{"compound": "Ba2Y(CO3)2F3", "space_group": "Pbcn", "system": "K on Ba's site", "method": "r2SCAN with HSE06 band edges", "remark": "further charges may be stable", "unpaired-spin count for q = 0": 1, "unpaired-spin count for q = -1": 0.00}
{"compound": "orthorhombic PbSn3Te4", "space_group": "Cmmm", "system": "(010) facet, outermost layer Sn2Te2, subsurface PbSnTe2 and, on the other side, outermost layer PbSnTe2, subsurface Sn2Te2", "method": "r2SCAN+rVV10", "surface energy averaged over both terminations [J/m2]": 0.33, "mean tensile surface stress τ (in-plane average) [N/m]": -0.1}
{"compound": "orthorhombic CaLaTi2O6", "space_group": "Pmn21", "system": "(010) facet, outermost layer 2 O, subsurface La", "method": "r2SCAN meta-GGA", "work function Φ [eV]": 2.7}
{"compound": "orthorhombic cesium fluoroborate", "space_group": "Pnma", "system": "F self-interstitial (F_i)", "method": "HSE06 hybrid DFT", "transition level ε(0/+1) measured from the VBM [eV]": 0.48, "transition level ε(0/+1) measured down from the CBM [eV]": 9.56, "transition level ε(-1/0) measured from the VBM [eV]": 3.64, "transition level ε(-1/0) measured down from the CBM [eV]": 6.40}
{"compound": "BaVSi2O7", "space_group": "I4/m", "system": "(101) surface, ending in O over O and V, from the bulk band edges", "method": "r2SCAN+U", "CBM depth below vacuum [eV]": 4.1}
{"compound": "orthorhombic Mg3Nb2O8", "space_group": "Cmce", "system": "F replacing O (F_O), 16g (0.24, 0.12, 0.49)", "method": "r2SCAN with HSE06 band edges", "remark": "further charges may be stable", "transition level ε(0/+1) measured from the VBM [eV]": 4.27, "transition level ε(0/+1) measured down from the CBM [eV]": 1.84, "transition level ε(-1/0) measured from the VBM [eV]": 4.75, "transition level ε(-1/0) measured down from the CBM [eV]": 1.36}
{"compound": "aluminium oxide", "system": "C hopping between interstitial positions, corundum, +4 charge state", "method": "RPA+ on HSE06's orbitals", "remark": "r2SCAN's barrier changed by +0.65 eV from the smaller supercell to the larger, so it may not be converged in the cell's size; r2SCAN's value in the smaller cell, where this and the later corrections are taken, differs from the larger cell's by 0.65 eV; this method missed its lab check", "three-dimensional diffusion barrier [eV]": 4.11}
{"compound": "delafossite AgScO2", "system": "O vacancy (V_O)", "method": "HSE06 hybrid DFT", "remark": "further charges may be stable", "transition level ε(+1/+2) measured from the VBM [eV]": 1.02, "transition level ε(+1/+2) measured down from the CBM [eV]": 2.49, "transition level ε(0/+1) measured from the VBM [eV]": 1.70, "transition level ε(0/+1) measured down from the CBM [eV]": 1.81}
{"compound": "rhombohedral Nb6Zn7", "space_group": "R-3m", "system": "isolated Cu impurity", "method": "r2SCAN meta-GGA", "remark": "it replaces Zn; with a chemical potential of -0.38 eV for the replaced atom", "heat of solution ΔH_sol from the pure element [eV]": 0.02}
{"compound": "6H-perovskite Ba3MgSb2O9", "system": "Li replacing Mg (Li_Mg)", "method": "r2SCAN with HSE06 band edges", "remark": "further charges may be stable", "emission bandwidth at room temperature for electron capture by a center of charge 0 [eV]": 0.65}
{"compound": "trigonal FeAl2F9", "space_group": "P-3m1", "system": "(10-10) facet, outermost layer half a layer of F, subsurface AlF, 2 F and FeF", "method": "r2SCAN+U", "surface energy averaged over both terminations [J/m2]": 0.83, "energy of occupied surface states above the valence band maximum [eV]": 1.08, "mean tensile surface stress τ (in-plane average) [N/m]": 0.2}
{"compound": "Rb2PtCl6", "space_group": "Fm-3m", "system": "Rb vacancy, in the growth that favours it most", "method": "r2SCAN+rVV10 with HSE06 band edges", "remark": "further charges may be stable", "ΔE_f(q = 0) with the Fermi energy at the VBM [eV]": 2.81, "ΔE_f(q = -1) with the Fermi energy at the VBM [eV]": 3.79}
{"compound": "monoclinic La2(HPO3)3·H2O", "space_group": "C2/c", "system": "(100) facet, outermost layer HO, subsurface H, from the bulk band edges", "method": "r2SCAN meta-GGA", "CBM depth below vacuum [eV]": 2.3}
{"compound": "beta-tellurium(IV) oxide", "system": "Nb replacing Te (Nb_Te)", "method": "r2SCAN+rVV10 with HSE06 band edges", "remark": "further charges may be stable", "transition level ε(-1/+1) measured from the VBM [eV]": 2.28, "transition level ε(-1/+1) measured down from the CBM [eV]": 1.02}
{"compound": "MnB4O7", "space_group": "Cmcm", "system": "(110) surface, ending in B over O", "method": "r2SCAN+U", "surface formation energy [J/m2]": 0.5}
{"compound": "BaYAgO3", "space_group": "P21/m", "system": "(10-1) surface, ending in O over YO, from the bulk band edges", "method": "HSE06 hybrid DFT", "IP [eV]": 4.7}
{"compound": "cubic Y3AlN", "space_group": "Pm-3m", "system": "(100) facet, outermost layer YAl, subsurface Y2N and, on the other side, outermost layer Y2N, subsurface YAl", "method": "r2SCAN meta-GGA", "surface energy averaged over both terminations [J/m2]": 1.20, "mean tensile surface stress τ (in-plane average) [N/m]": 1.6}
{"compound": "Mn2VO3(PO4)", "space_group": "Cm", "system": "(010) surface, ending in Mn over O, from the bulk band edges", "method": "HSE06 hybrid DFT", "CBM depth below vacuum [eV]": 3.6}
{"compound": "CdS", "space_group": "P63mc", "system": "interstitial H, in the growth that favours it most", "method": "r2SCAN+rVV10 with HSE06 band edges", "E_form (E_F at midgap) [eV]": 1.28}
{"compound": "olivine-type Mg2GeSe4", "system": "N replacing Se (N_Se), 4c (0.07, 0.25, 0.75)", "method": "HSE06 hybrid DFT", "remark": "further charges may be stable", "transition level ε(-1/0) measured from the VBM [eV]": 0.37, "transition level ε(-1/0) measured down from the CBM [eV]": 2.06}
{"compound": "Sr2NdBiO6", "space_group": "P21/c", "system": "(11-3) surface, ending in 3 O over O, from the bulk band edges", "method": "r2SCAN meta-GGA", "remark": "4f levels left out", "CBM depth below vacuum [eV]": 3.7}
{"compound": "hexagonal YbAuIn", "space_group": "P-62m", "system": "isolated Si impurity", "method": "r2SCAN meta-GGA", "remark": "it replaces Au; with a chemical potential of -1.16 eV for the replaced atom", "heat of solution ΔH_sol from the pure element [eV]": -0.46}
{"compound": "monoclinic NaPbB5O9", "space_group": "P21/c", "system": "F replacing O (F_O), Wyck. 4e, frac. coords [0.33, 0.65, 0.07]", "method": "r2SCAN with HSE06 band edges", "remark": "further charges may be stable", "unpaired-spin count for q = +1": 0.00, "unpaired-spin count for q = 0": 1, "unpaired-spin count for q = -1": 0.00}
{"compound": "β-gallia", "system": "In–S complex (In_Ga–S_O)", "method": "HSE06 hybrid DFT", "binding energy of the complex for E_F = E_v + E_g/2 (positive means attraction) [eV]": -0.10, "binding energy of the complex for n-type limit, E_F = E_c (positive means attraction) [eV]": -0.10, "binding energy of the complex for neutral defects (positive means attraction) [eV]": -0.10}